DFT results

Formula & Symmetry & Case & Method & Result \\
\hline
Re$_4$Cr$_3$ & I4/mmm & keeping the Cr$_3$Mn$_4$ lattice & GGA-PBEsol & electronic density of states near the Fermi level (within about 0.2 eV) 0.856 states/eV per atom \\
Sn$_3$CdO$_4$ & I4mm & - & MACE-MPA-0+D3(BJ) (machine-learned potential) & ΔE$_f$ -1.3 eV/atom \\
CdHg$_4$Se$_4$Te & Imm2 & - & optPBE-vdW & ΔE$_f$ -0.2 eV/atom \\
Au$_3$Sc$_5$ & P4/mmm & - & r²SCAN & volume 21 A^3/atom \\